Computed values

Compound & Symmetry & System & experiment & Method & Remark & Result \\
\hline
LiSn2VO6 & P21/c & - & - & r2SCAN+U & - & D$_{calc}$ 5.35 g/cm3; formation energy ΔE$_{cp}$ relative to the most competing phases 149 meV per atom \\
hexagonal GeSb$_{4}$Te$_{7}$ & P-3m1, no. 164 & Be$_{i}$ center & - & the study of a defect (r2SCAN+rVV10, against HSE06's band edges) & - & defect formation energy at mid-gap under the most favorable growth conditions 1.48 eV; ΔE$_{f}$ of the interstitial (E$_{F}$ at mid-gap, μ of the pure element) 0.70 eV \\
scandium copper silicide (Sc$_{2}$CuSi$_{2}$) & C2/m, no. 12 & - & - & r²SCAN & - & enthalpy of formation -0.74 eV atom⁻¹ \\
thallium silver telluride (Tl$_{5}$Ag$_{4}$Te$_{4}$) & C2/m, no. 12 & - & - & r2SCAN+rVV10 & - & bulk modulus B 28 GPa \\
Zr6Ir7Ga16 & Fm-3m & compare: mixture & - & BEEF-vdW & - & formation energy calculated with the BEEF-vdW functional -0.561 eV atom⁻¹; σ(ΔE$_{f}$) over the BEEF-vdW ensemble 0.109 eV atom⁻¹; uncertainty in the energy above the competing-phase mixture 17 meV per atom; fraction of ensemble samples in which its formation from the competing phases is energetically favourable 0.00 % \\
intermetallic Mn$_{4}$Fe$_{3}$Al$_{2}$(01-3) & P-1, no. 2 & - & - & r²SCAN & - & electron work function 4.38 eV \\
thallium niobium selenide (Tl$_{3}$NbSe$_{4}$) & I-43m, no. 217 & - & - & r²SCAN & - & bulk modulus B 23 GPa \\
famatinite-type Cu$_{3}$SbSe$_{4}$ & - & - & band gap = 0.31 eV (298 K) & HSE06 & - & computed electronic band gap 0.00 eV \\
intermetallic ZrPd$_{6}$Au$_{5}$(010) & Cmmm, no. 65 & - & - & r²SCAN & - & surface formation energy 1.26 J/m2 \\
intermetallic Mn$_{2}$Ni & Pnma, no. 62 & - & - & r²SCAN & - & RMS Fermi velocity v$_{F}$,rms 1.87 10⁵ m/s; Drude plasma frequency for E ∥ a 1.76 eV; ω$_{p}$,b 1.53 eV; plasma frequency along the c axis 1.56 eV \\
Hf3SnN & Cmcm & - & - & LDA & - & D$_{calc}$ 13.19 g/cm3; formation energy ΔE$_{cp}$ relative to the most competing phases -13 meV per atom; DOS(E$_{F}$) 0.48 per eV per atom \\
lithium silver indium telluride (LiAgIn$_{2}$Te$_{4}$) & I-4, no. 82 & - & - & HSE06+D3 & - & volume 31.5 Å³/atom \\
scandium cobalt carbide (Sc$_{3}$CoC$_{4}$) & Immm, no. 71 & - & - & r²SCAN & - & elongation of the equilibrium crystal shape 1.01; degree of flatness of the equilibrium particle shape 1.209; mean specific surface energy of the Wulff polyhedron 1.73 J/m2; 5 nm particle formation energy -0.374 eV atom⁻¹; equilibrium crystal shape (ECS) sphericity Ψ 0.88 \\
intermetallic Nd$_{2}$IrCu & P2$_{1}$/m, no. 11 & V$_{Cu}^{0}$ center & - & r²SCAN & 4f moments left out & change in net magnetic moment per vacancy 0.00 Bohr magnetons \\
La$_{7}$LuInAl$_{7}$O$_{24}$ & P1, no. 1 & - & - & r²SCAN & - & shear modulus 111 GPa; tensile modulus 279 GPa \\
Sr$_{2}$CaTeO$_{6}$(011) & P2$_{1}$/c, no. 14 & - & - & r²SCAN & - & valence band maximum below the vacuum level 3.75 eV \\
NiAs-type AlP & P6$_{3}$/mmc, no. 194 & Zn$_{i}$ center & - & r²SCAN & - & binding energy (BE) of one additional Zn atom -1.29 eV; insertion voltage for a single Zn atom -0.64 V; relaxation volume of one Zn interstitial 21.9 Å³; change in total magnetic moment of the cell on adding one Zn atom 0.00 Bohr magnetons \\
Bi2ZrO5 & Pnma & Ni on Zr's site & - & the study of a defect (r2SCAN, against HSE06's band edges) & - & defect formation energy at mid-gap under the most favorable growth conditions 0.40 eV \\
wurtzite LiBr & P63mc & - & LiBr (Fm-3m): formation enthalpy = -83.7 kcal/mol (single crystal, 298 K) & r2SCAN+rVV10 & - & enthalpy of formation -1.72 eV atom⁻¹ \\
FeGe & C2/m & dilute Sb solute & - & r²SCAN & - & dissolution energy of antimony 0.61 eV; enthalpy of dissolution per Sb atom at saturation 0.61 eV; Sb-induced volume change per dopant atom 8.4 Å³ \\
hafnium niobium carbide (HfNb$_{2}$C$_{2}$) & R-3m, no. 166 & (01-15)-oriented surface, slab: large & - & RPBE & - & adsorption energy of atomic oxygen at the GGA-RPBE level -2.631 eV \\
intermetallic YMgPd & P-62m, no. 189 & H$_{i}$ center & - & r²SCAN & - & binding energy (BE) of one additional H atom 0.49 eV; relaxation volume of one H interstitial 2.6 Å³; change in total magnetic moment of the cell on adding one H atom 0.00 Bohr magnetons \\
Au & Im-3m & (211) surface & - & the study of adsorption in BEEF-vdW (on RPBE's structures) & - & σ$_{BEEF}$-vdW(ΔE$_{ads}$(H)) 0.16 eV; standard deviation σ$_{BEEF}$ of the binding energy of adsorbed OOH 0.30 eV; BEEF-vdW error estimate for the adsorption energy of H relative to that of OOH 0.34 eV \\
scandium bismuth sulfide (Sc$_{3}$Bi$_{2}$S) & P-3m1, no. 164 & - & - & r²SCAN & - & computed electronic band gap 0.00 eV \\